DFT results

compound & space group & system & theory & result \\
\hline
TiVO4 & Cmmm & double counting: following, bands: r2scan, kelvin: 600 & r2SCAN+DMFT at 600 K, paramagnetic & largest long-lived local moment along one axis in paramagnetic DMFT 0.98 Bohr magnetons \\
Al3MoO6 & R3 & double counting: following, bands: r2scan, kelvin: 600 & r2SCAN+DMFT at 600 K, paramagnetic & largest long-lived local moment along one axis in paramagnetic DMFT 2.82 Bohr magnetons; max. local √⟨m_z²⟩ (DMFT) 2.97 Bohr magnetons \\
monoclinic LiMg$_{2}$NiO$_{4}$ & C2/m & double counting: following, bands: r2scan, kelvin: 600 & r2SCAN+DMFT at 600 K, paramagnetic & largest long-lived local moment along one axis in paramagnetic DMFT 0.98 Bohr magnetons; max. local √⟨m_z²⟩ (DMFT) 1.32 Bohr magnetons \\
trigonal Li$_{8}$LuScTi$_{4}$Te$_{13}$ & P3m1 & double counting: fixed, bands: r2scan, kelvin: 600 & r2SCAN+DMFT at 600 K with a fixed double counting, paramagnetic & largest long-lived local moment along one axis in paramagnetic DMFT 0.91 Bohr magnetons \\